DFT results

Q: What does DFT-r2SCAN give for In<sub>4</sub>Ga<sub>2</sub>N<sub>3</sub>As<sub>3</sub> (P3m1, No. 156)?
A: The a-axis length is 3.791 angstrom and the unit-cell parameter c is 19.16 angstrom.